hydroxylated hexagonal La2O3(0001) with a surface OH concentration of 10.0 × 10¹⁴ cm⁻², intact adsorbed MoF6, 0.83 nm⁻² coverage by r²SCAN on r²SCAN+rVV10 geometries (remark: one of several forms of this termination; the surface is metastable, as it has a lower form; a bond of the surface opens) => E_vac(with adsorbate) − E_vac(without adsorbate) 1.45 eV
Si(100)-(2×1):F with F–Si–Si–F dimers, reacted CO2 (inserted into a surface Si-Si bond), 0.85 nm⁻² coverage by r²SCAN on r²SCAN+rVV10 geometries (remark: other products may be lower) => E_vac(with adsorbate) − E_vac(without adsorbate) 0.30 eV
monoclinic HfO2 (-111) surface after fluorination (18.3 × 10¹⁴ F atoms/cm²), intact adsorbed InMe3, 0.76 nm⁻² coverage by r²SCAN on r²SCAN+rVV10 geometries (remark: the surface is metastable, as it has a lower form; partly dissociated, with a bond stretched by over 18%; at best metastable, as a reacted form is lower; a bond of the surface opens) => E_vac(with adsorbate) − E_vac(without adsorbate) -1.35 eV
pristine β-Si3N4(0001), intact adsorbed AlEt3, 0.67 nm⁻² coverage by r²SCAN on r²SCAN+rVV10 geometries (remark: the surface is metastable, as it has a lower form; at best metastable, as a reacted form is lower) => E_vac(with adsorbate) − E_vac(without adsorbate) -1.10 eV
clean (101) face of TiO2 in the anatase structure, adsorbed atomic O, 0.86 nm⁻² coverage by r²SCAN on r²SCAN+rVV10 geometries => E_vac(with adsorbate) − E_vac(without adsorbate) -0.04 eV
bare amorphous InGaZnO4, intact adsorbed SiMe4, coverage 0.86 per nm² by r²SCAN on r²SCAN+rVV10 geometries (remark: one small patch, and a learned potential made the glass) => E_vac(with adsorbate) − E_vac(without adsorbate) -0.82 eV
bare Si0.5Ge0.5(100) slab with surface dimers buckled in a p(2 × 2) pattern, intact adsorbed MoO2Cl2, 0.82 nm⁻² coverage by r²SCAN on r²SCAN+rVV10 geometries (remark: one random arrangement of the alloy; at best metastable, as a reacted form is lower) => E_vac(with adsorbate) − E_vac(without adsorbate) 0.21 eV
hydroxylated α-Al2O3(1-102), with 4.1 terminal OH and 4.1 bridging OH per nm², intact adsorbed EtSH, coverage 0.82 per nm² by r²SCAN on r²SCAN+rVV10 geometries (remark: at best metastable, as a reacted form is lower) => E_vac(with adsorbate) − E_vac(without adsorbate) -0.28 eV